Computed values

- tetragonal Ba2 O9 V5 (P4/mmm): PBEsol shear modulus G 133 GPa, tensile modulus 328 GPa